{"formula": "Ir3Cr", "sg": "Pm-3m, cubic", "xc": "DFT-r2SCAN", "energy of formation [eV per atom]": -0.25}
{"formula": "Ni2VSi3", "sg": "P-4m2, tetragonal", "case": "Nb_{V} center, 1-in-4 replacement", "xc": "DFT-HSE06", "density of states within about 0.4 eV of the Fermi level [states/eV per atom]": 0.390}
{"formula": "AuBa2P", "sg": "Fm-3m, cubic", "case": "(110) facet, film 16.5 angstroms in thickness", "xc": "DFT-r2SCAN", "calculated smallest direct gap [eV]": 0.920}
{"formula": "Rb3K2AgSb2", "sg": "R-3m", "case": "neutral Sb vacancy, 32-atom cell", "xc": "LAK", "net spin moment of the cell [μB]": 1, "largest spin moment on one atom [μB]": 0.013}
{"formula": "Pd2Sc3", "sg": "P4/mbm, tetragonal", "xc": "DFT-HSE06", "density of states within about 0.2 eV of the Fermi level [states/eV per atom]": 0.518}
{"formula": "Sn4AgAuCo2", "sg": "P2/m, monoclinic", "case": "Co_{Sn}⁰ center (next to 2 Ag, 1 Au, 3 Co and 3 Sn), 32-atom supercell, referenced to the pure elements", "xc": "DFT (LDA)", "remark": "doubtful: it includes the strain energy of another functional's geometry", "defect formation energy [eV]": 2.50}
{"formula": "Hg3SSe2", "sg": "Cm, monoclinic", "case": "Cd_{Hg} center (next to 1 S and 3 Se), 1-in-18 replacement", "xc": "DFT-r2SCAN", "substitution energy [eV]": -1.03}
{"formula": "RuNiSi", "sg": "Pnma", "case": "(001) surface, 10.4 Å film", "xc": "HSE12s", "density of states within about 0.2 eV of the Fermi level [states/eV per atom]": 0.468}